Formula & Symmetry & System & Functional & Remark & Result & expt. \\
\hline
LiKS$_{2}$ & P3m1 & - & PET-OMat-S (machine-learned potential) & without LO-TO splitting & top zone-centre optical mode 455 1/cm & - \\
Ru$_{8}$Nb$_{4}$TaTi$_{3}$ & P4mm & - & r2SCAN meta-GGA & - & electronic density of states near the Fermi level (within about 0.4 eV) 0.714 states/eV per atom & - \\
SiO$_{2}$ & P6$_{2}$22 & under uniaxial strain of +0.75% in the [1$\bar{1}$00] direction & DFT-LDA & - & CBM effective mass 0.53 m0 & SiO2 (amorphous): electron mass = 0.5 m_e (film, tunnelling effective mass, thermally grown thin oxide, Fowler-Nordheim tunnelling) \\
VNaCsO$_{3}$ & Cmcm & - & r2SCAN meta-GGA & - & computed band gap on the k-point mesh, which may exceed the true gap (0 if below 0.1 eV) 1.32 eV & - \\